Calculated properties

With DFT-r2SCAN, we obtain for interstitial C in monoclinic ZrO2 (P21/c) (net spin 0 μB at charge +4 and 1 μB at charge +3, in a metastable form at charge +4) (remark: one charge is never the lowest (negative U); the host also self-traps holes; such barriers missed their lab check, and real ones can be far lower) a height of the crossing point above the initial-state minimum in the configuration coordinate diagram, hole capture at q = +3 of 0.00 eV and a hole capture barrier from Marcus theory (initial charge state +3) of 0.00 eV. Calculations on Va(O)–Va(O) in corundum (aluminum oxide) (net spin 0 μB at charge 0 and 1 μB at charge -1) with DFT-r2SCAN (remark: such barriers missed their lab check, and real ones can be far lower) yield a classical electron capture barrier at charge 0 from the configuration coordinate diagram of 0.01 eV and a Marcus activation energy for electron capture by the defect in charge state 0 of 0.02 eV. Calculations on N(O)–Li(i) in low quartz (silicon dioxide) (net spin 1 μB at charge -1 and 0 μB at charge -2, in a metastable form at charge -2) with DFT-r2SCAN (remark: one charge is never the lowest (negative U); the pair isn't bound at some charges; one vibration describes it poorly; such barriers missed their lab check, and real ones can be far lower) yield a classical electron capture barrier at charge -1 from the configuration coordinate diagram of 0.52 eV. Calculations on W(Hf)–H(i) in ordered Hf0.5Zr0.5O2 (Pc) (net spin 1 μB at charge +2 and 2 μB at charge +1, in a metastable form at charge +1) with DD-r2SCAN (remark: the pair isn't bound at some charges; the host also self-traps holes; from an extrapolated curve; such barriers missed their lab check, and real ones can be far lower) yield a height of the crossing point above the initial-state minimum in the configuration coordinate diagram, hole capture at q = +1 of 1.92 eV.